{"formula": "bare CoSi2(111), ending in a Si-Co-Si trilayer", "case": "surface Si atom (bonded to 3 Co and 3 Si, and to N of the adsorbate; 0.1 Å below the adsorbate-free surface's top heavy atom) beside intact adsorbed N2H4, coverage 0.91 per nm²", "xc": "PBEsol ΔSCF on r²SCAN+rVV10 geometries", "remark": "its lab check passed, but had no case like this", "binding energy Eb of the silicon 2p3/2 level with respect to the Fermi energy after calibration to one experimental line [eV]": 99.60, "Si 2p3/2 core-level shift with respect to the substrate line [eV]": 0.02}
{"formula": "a 4-atom Sn cluster on bare tetragonal W2N(001), of the β-Mo2N type", "case": "unreacted with the surface", "xc": "PBEsol", "remark": "the same calculation in r2SCAN+rVV10 missed its lab check; the surface is metastable, as it has a lower form", "energy of the heaped or upright form less the flat-lying form [eV]": 1.10}
{"formula": "pristine InP(110)", "case": "reaction AsH2C(CH3)3(g) → AsHC(CH3)3* + H* (dissociative adsorption; AsHC(CH3)3 goes to the In atom and H to the P atom) at two bonded surface atoms (bare In and bare P), 1.47 nm² supercell", "xc": "transition-state theory on HSE06-D3(BJ)//r²SCAN+rVV10", "remark": "r2SCAN+rVV10 missed its lab check on barriers", "common logarithm of the rate coefficient in s⁻¹ for reaction from the adsorbed state at T = 400 °C": 4.4, "common logarithm of the rate coefficient in s⁻¹ for reaction from the adsorbed state at T = 550 °C": 6.0, "common logarithm of the rate coefficient in s⁻¹ for reaction from the adsorbed state at T = 700 °C": 7.0}
{"formula": "Zn + Ge system (two neutral atoms in free space)", "case": "lowest electronic state found, relative to the separated-atom limit", "xc": "scalar-relativistic CCSD(T)", "remark": "not checked against measurements", "V(r = 1.3 Å) [eV]": 25.00, "V(r = 1.4 Å) [eV]": 16.00, "V(r = 1.5 Å) [eV]": 10.16, "V(r = 1.6 Å) [eV]": 6.321, "V(r = 1.8 Å) [eV]": 1.848, "V(r = 2 Å) [eV]": 0.053}